We ran r2SCAN meta-GGA on the (11-20) surface of SrAl2O4 [P63] and found that its specific surface energy is 1.49 J/m2.
We ran r2SCAN+U on cobalt blue (Al<sub>2</sub>CoO<sub>4</sub>) (remark: without scattering by spins) and found that its lattice thermal conductivity along the a axis at 300 K from the Boltzmann transport equation with r2SCAN+U is 30.69 W/m-K, its lattice thermal conductivity along the b axis at 300 K (BTE, r2SCAN+U) is 30.69 W/m-K, its c-axis lattice thermal conductivity at 300 K from the Boltzmann transport equation with r2SCAN+U is 30.69 W/m-K, its largest eigenvalue of κ<sub>lat</sub> (r2SCAN+U, phonon BTE, T = 300 K) is 30.69 W/m-K and its average lattice thermal conductivity of the isotopically pure crystal at 300 K (BTE, r2SCAN+U) is 30.76 W/m-K.
When the (10-12) BaGeSi<sub>3</sub>O<sub>9</sub> surface [P-6c2] is calculated with r2SCAN meta-GGA, the specific surface energy is 1.28 J/m2.
When Mn2CrSbO6 [R3] (temperature: 300) is calculated with Boltzmann equation in r2SCAN, the mean relative phonon linewidth at 300 K (r2SCAN) is 1.7 % and the ratio of coherence conductivity κ<sub>c</sub> to total lattice thermal conductivity κ<sub>L</sub> at 300 K (BTE with the r2SCAN functional) is 2.92 %.
When Sr3Sc4O9 [R3] is calculated with the Bethe-Salpeter equation (on r2SCAN's bands), the lowest singlet exciton binding energy from the Bethe–Salpeter equation is 0.847 eV, the singlet–triplet energy gap ΔE<sub>ST</sub> is 97.6 meV, the oscillator strength of the first bright exciton along its strongest polarization direction is 0.7 per nm³, the total oscillator strength of the lowest bright exciton is 0.22 per nm³, the energy difference ΔE between the first non-dark singlet state and the lowest singlet state is 0.000 meV and the energy offset ΔE of the lowest optically bright exciton from the lowest singlet state is 0.000 meV.
We ran r2SCAN+rVV10 on tetragonal InAgSe<sub>2</sub> and found that its lattice thermal conductivity along the a axis at 300 K from the Boltzmann transport equation with r2SCAN is 0.59 W/m-K, its κ<sub>L</sub> along b at 300 K (r2SCAN, phonon BTE) is 0.59 W/m-K, its phonon thermal conductivity along the c axis at 300 K from r2SCAN Boltzmann transport calculations is 0.57 W/m-K, its Λ at κ<sub>cum</sub>/κ<sub>L</sub> = 0.5 (r2SCAN phonon BTE, 300 K) is 4.4 nm, its direction-averaged phonon thermal conductivity of the isotopically pure crystal at 300 K from the Boltzmann transport equation with r2SCAN is 0.59 W/m-K and its four-phonon contribution to the total scattering rate of heat-carrying phonons at 300 K (BTE, r2SCAN) is 43.6 %. Experiment gives it a thermal conductivity of 3 W/(m K) (298 K).
We ran HSE06 hybrid DFT on CdHg<sub>2</sub>Se<sub>3</sub> [Imm2] and found that its calculated E<sub>g</sub>^dir is 0.33 eV, its calculated SOC-corrected band gap is 0.21 eV, its ρ<sub>calc</sub> is 7.09 g/cc and its energy above the lowest-energy combination of other phases is 3 meV atom⁻¹.
We ran r2SCAN meta-GGA on ordered Mg<sub>0.75</sub>Cd<sub>0.25</sub>O [Cm] and found that its bulk modulus B is 118 GPa.
When Ta<sub>2</sub>AlO<sub>6</sub> [P4<sub>2</sub>/mnm] is calculated with r2SCAN0, the ΔH<sub>f</sub> is -3.12 eV per atom.
When mullite-type Al<sub>2</sub>Fe<sub>2</sub>Bi<sub>2</sub>O<sub>9</sub> is calculated with r2SCAN+U, the volume per atom is 13.0 Å^3/atom.
We ran optB86b-vdW on ZnBaSi [P6<sub>3</sub>/mmc] and found that its ρ<sub>calc</sub> is 4.84 g/cc, its energy above the lowest-energy combination of other phases is -17 meV atom⁻¹ and its density of states at the Fermi energy is 0.27 per eV per atom.
We ran r2SCAN meta-GGA on KNa2PS4 [P-421c] and found that its volume per atom is 23.1 Å^3/atom.